First-principles data

W$_2$RuAg (Cmmm); DFT-PBEsol; ΔE$_f$ 0.40 eV/atom
AuAgCu (Imm2); SevenNet-l3i5 (machine-learned potential) (remark: doubtful: it relaxed to a cell whose proportions differ from the given one's by over 8%); ΔE$_f$ 0.01 eV/atom
WCu$_3$ (Pmm2); DFT-PBEsol; ΔE$_f$ 0.33 eV/atom
V$_2$NiPd$_5$ (I4/mmm); r2SCAN+rVV10 (remark: doubtful); ΔE$_f$ -0.22 eV/atom